DFT results

Q: What does r2SCAN+rVV10 give for Ca₅Bi₂ [C2/c, monoclinic]?
A: The electrons per atom (filled shells, Bi 6s) is 1.9, the band centre from the Fermi level (filled shells, Bi 6s) is -11.24 eV, the electrons per atom (filled shells, Bi 6p) is 4.9 and the band centre from the Fermi level (filled shells, Bi 6p) is -2.75 eV.

Task: estimate the DFT (r2SCAN) result for NbPd₁₄Sb [P4/mmm, tetragonal].
Answer: energy of formation -0.24 eV per atom

Task: estimate the r2SCAN+rVV10 result for Ni₃RhTe₈ [C2/m, monoclinic].
Answer: colour CIELAB (L*) 83, colour CIELAB (a*) -1, colour CIELAB (b*) 5 and colour CIELAB (C*) 5

Task: estimate the DFT (r2SCAN) result for Bi2Si2O7 [C2/m].
Answer: mean electron mass 0.75 electron masses